DFT results

Al2Mn2Th in I4/mmm
functional: DFT-r2SCAN
mean atomic volume: 19.9 Å³ per atom

perovskite rubidium trifluoromanganate, start: HSE06
functional: G₀W₀@HSE06
QP energy gap E_g from HSE06-based G0W0: 7.83 eV
smallest direct QP gap between same-spin bands from one-shot GW on HSE06: 7.87 eV
spin splitting of the conduction band edge (HSE06+G0W0): 0.00 eV
VBM spin splitting (G0W0, HSE06 starting point): 0.00 eV